Simulation summary

Ir3Cr in #221 was studied in DFT-r2SCAN, where its interband part of Im ε(ω) at a photon energy of 3 eV equals 29 and its interband part of Im ε(ω) at a photon energy of 5 eV equals 7.7.

SnUN in #129 was studied in DFT-r2SCAN, where its orbital-resolved DOS at E_F for U 6d (eV⁻¹ per U atom) equals 0.18, its orbital-resolved DOS at E_F for U 5f (eV⁻¹ per U atom) equals 1.08, its orbital-resolved DOS at E_F for Sn 5s (eV⁻¹ per Sn atom) equals 0.038, its orbital-resolved DOS at E_F for Sn 5p (eV⁻¹ per Sn atom) equals 0.28 and its orbital-resolved DOS at E_F for N 2p (eV⁻¹ per N atom) equals 0.019.

La3NiAu in C2/m was studied in DFT-r2SCAN, where its orbital-resolved DOS at E_F for La 5d (eV⁻¹ per La atom) equals 0.84, its orbital-resolved DOS at E_F for La 4f (eV⁻¹ per La atom) equals 0.083, its orbital-resolved DOS at E_F for Ni 3d (eV⁻¹ per Ni atom) equals 0.23 and its orbital-resolved DOS at E_F for Au 5d (eV⁻¹ per Au atom) equals 0.070.

Within DFT-r2SCAN, HfAg3Br2F6 in #12 is found to have a calculated band gap of 0.00 eV.

Np3PbCs3S8 in #166 was studied in r²SCAN+rVV10, where its closest Np–S contact distance equals 2.73 Å, its closest Pb–S contact distance equals 2.94 Å and its closest Cs–S contact distance equals 3.48 Å.

SrCaGa4 in Imm2 was studied in DFT-r2SCAN, where its atomic volume equals 22.2 Å³/atom.

Within DFT-r2SCAN, AuPd4Sc in #65 is found to have an average Bader volume per Sc atom of 9.7 Å^3, an average Bader volume per Pd atom of 16.6 Å^3 and an average Bader volume per Au atom of 19.1 Å^3.

Within DFT-r2SCAN, Ti2BC in #63 is found to have a Re ε_r at 633 nm wavelength of 6.7 and an imaginary permittivity ε″ at 633 nm of 22.